crystal; case; theory; remark; result
hexafluoroacetylacetone (enol) adsorbed on diamond(100)-(2×1), with one H on each dimer atom; coverage 0.99 per nm², intact; ωB97M-V//r²SCAN+rVV10; not checked against measurements; adsorption energy E_ads (negative = exothermic) -0.62 eV
SiH2(NEt2)2 adsorbed on fluorinated monoclinic HfO2(-111), with 18.3 F per nm²; molecularly adsorbed at 0.57 per nm²; RPBE-D3//r²SCAN+rVV10; "not checked against measurements; the surface is metastable, as it has a lower form; a bond of the surface opens"; adsorption energy E_ads (negative = exothermic) -1.62 eV
GaMe3 adsorbed on α-quartz SiO2(0001) with 9.7 geminal silanols per nm²; coverage 0.70 per nm², intact; RPBE-D3//r²SCAN+rVV10; the same calculation in r2SCAN+rVV10 missed its lab check; adsorption energy E_ads (negative = exothermic) -0.43 eV
TiCl4 adsorbed on hydroxylated α-Al2O3(0001), with 5.1 terminal OH and 5.1 bridging OH per nm²; coverage 0.73 per nm², intact; r²SCAN+rVV10; not checked against measurements; adsorption energy E_ads (negative = exothermic) -1.09 eV
β-phase Si3N4(0001) with 6.0 NH2 and 6.0 NH per square nanometre and HCl adsorbed on it; molecularly adsorbed at 0.67 per nm²; RPA+rSE@PBEsol//r²SCAN+rVV10; "not checked against measurements; at best metastable, as a reacted form is lower in r2SCAN+rVV10"; adsorption energy E_ads (negative = exothermic) -0.13 eV
methanol adsorbed on clean Mo(110); molecularly adsorbed at 0.89 per nm²; r²SCAN+rVV10; "this method missed its lab check; at best metastable, as a reacted form is lower in r2SCAN+rVV10"; adsorption energy E_ads (negative = exothermic) -0.97 eV
BF3 adsorbed on the bare a-InGaZnO4 surface (a = amorphous); molecularly adsorbed at 0.86 per nm²; r²SCAN+rVV10; "not checked against measurements; one small patch, and a learned potential made the glass"; adsorption energy E_ads (negative = exothermic) -1.90 eV
AlMe2Cl adsorbed on 4H-SiC(0001), with one H on each top Si atom; coverage 1.02 per nm², intact; ωB97M-V//r²SCAN+rVV10; "not checked against measurements; counts from the monomer, though the vapour can be largely dimers"; adsorption energy E_ads (negative = exothermic) -0.46 eV
atomic O adsorbed on bare anatase TiO2(001); at an adsorbate coverage of 0.78 per square nanometre; r²SCAN+rVV10; "not checked against measurements; the real surface's reconstruction is left out; a bond of the surface opens"; "adsorption energy E_ads (negative = exothermic) -2.98 eV; adsorption energy E_ads, with ½ E(O2) as the adsorbate reference -0.15 eV"
B2H6 adsorbed on silicon (100)-(2×1) terminated with one Cl per dimer atom; molecularly adsorbed at 0.85 per nm²; RPBE-D3//r²SCAN+rVV10; not checked against measurements; adsorption energy E_ads (negative = exothermic) -0.17 eV
H2(ads) on C2H5-precovered Ru(10-15) with a C2H5 areal density of 5.9 × 10^14 cm⁻²; lateral cell area: 1.35 nm²; optB88-vdW//rev-vdW-DF2; "the same calculation in rev-vdW-DF2 missed its lab check on clean surfaces; the layer rearranges into a lower form than its reference; it may split as it lands; the search may have missed a lower arrangement of the layer"; "E_ads (negative if bound) -0.24 eV; adsorption energy difference from the bare surface (positive if weaker) 0.31 eV"
MoOCl4 adsorbate on a tetragonal MoSi2(112) slab with Si termination and a pre-existing O adlayer of 12.1 atoms nm⁻²; lateral cell area: 1.24 nm²; optB88-vdW//rev-vdW-DF2; "the same calculation in rev-vdW-DF2 missed its lab check on clean surfaces; the surface itself rearranges; an adsorbed state may be short-lived; it may split as it lands; the layer has a lower arrangement that the search missed; may include a further rebuilding of the surface"; E_ads (negative if bound) -2.14 eV